Calculated properties

Within r²SCAN-D4//ωB97X-D3(BJ), the gas-phase dissociative ionization e⁻ + nPrCHO → CH2CH2CHO⁺ (much stretched) + CH3 + 2 e⁻ (parent molecule: butanal) (remark: DFT may falsely share the charge between the ion's pieces) is found to have a 0 K thermochemical threshold energy of 11.61 eV.
the gas-phase ion-pair process e⁻ + TaCl(OH) → TaCl⁺ + OH⁻ + e⁻ was studied in CCSD(T)//ωB97X-D3(BJ) (remark: not checked against measurements; a ground state's spin is unsure), where its 0 K thermochemical threshold energy equals 11.33 eV.
Within B2GP-PLYP-D3(BJ)//ωB97X-D3(BJ), the gas-phase dissociative ionization e⁻ + Hf(OMe)4(PH3) → Hf(OMe)3(PH3)⁺ + OCH3 + 2 e⁻ (remark: not checked against measurements) is found to have a 0 K thermochemical threshold energy of 9.45 eV.
dissociative electron attachment to gas-phase BiOCl yielding BiO⁻ + Cl was studied in PBE0-D3(BJ)//ωB97X-D3(BJ) (remark: not checked against measurements), where its 0 K thermochemical threshold energy equals 1.58 eV.
Within r²SCAN-D4//ωB97X-D3(BJ), the gas-phase dissociative ionization e⁻ + InMe3(CO) → InMe2(CO) + CH3⁺ + 2 e⁻ (remark: not checked against measurements) is found to have a 0 K thermochemical threshold energy of 12.60 eV.
Within CCSD(T)//ωB97X-D3(BJ), electron-impact ion-pair formation from gas-phase Ga(NCO) giving Ga⁺ + NCO⁻ (remark: not checked against measurements) is found to have a 0 K thermochemical threshold energy of 7.04 eV.
the gas-phase ion-pair formation e⁻ + Al(iPr)2 → Al(iPr)⁺ + iPr⁻ + e⁻ was studied in ωB97M-V//ωB97X-D3(BJ) (remark: not checked against measurements), where its 0 K thermochemical threshold energy equals 8.77 eV.
Within PBE0-D3(BJ)//ωB97X-D3(BJ), the gas-phase ion-pair formation e⁻ + Si(NMe2)3(NEtMe) → Si(NMe2)3⁻ + NEtMe⁺ (rearranged) + e⁻ (remark: not checked against measurements) is found to have a 0 K thermochemical threshold energy of 8.36 eV.